Calculated properties

- Ba4SbBr5 (space group #12): mBEEF electron effective mass 0.83 m_e
- MgAgInSe3 (space group #8): N12 electron effective mass 0.09 m_e
- Y4N2STe2 (space group #12): r2SCAN meta-GGA electron effective mass 0.63 m_e
- SrZrSb2O8 (space group #65): r2SCAN+rVV10 electron effective mass 0.36 m_e
- Si2Te2I (space group #2): r2SCAN+D3(BJ) electron effective mass 0.85 m_e
- PbO (space group #62): r2SCAN+rVV10 (remark: doubtful) electron effective mass 0.30 m_e
- H3OBr (space group #160), 2D slab, 3L: DFT-LDA electron effective mass 0.45 m_e
- WMoS3Se (space group #6), 2D slab, 2L: rev-vdW-DF2 (remark: doubtful) electron effective mass 0.47 m_e
- CdHg3Ge2Te8 (space group #5): r2SCAN meta-GGA electron effective mass 0.11 m_e
- RbKMg2BiSb (space group #44): r2SCAN+rVV10 electron effective mass 0.13 m_e
- Ge3As2P (space group #12), 2D slab, 2L: HSE12s electron effective mass 0.28 m_e
- PbGe2F6 (space group #12): HISS+SOC electron effective mass 1.00 m_e
- BeCu2I4 (space group #121): DFT-LDA electron effective mass 0.19 m_e
- Li4HfTi3Rh4Pb4 (space group #215): r2SCAN meta-GGA (remark: doubtful) electron effective mass 2.73 m_e
- NpO2F2 (space group #166), 2D slab, 1L: rVV10 (remark: doubtful: the gap is so narrow that the bands may be inverted) electron effective mass 6.30 m_e
- AgPbI3 (space group #36), 2D slab, 2L: DFT-LDA (remark: doubtful: the result may have an error that comes from the set-up or the analysis) electron effective mass 0.42 m_e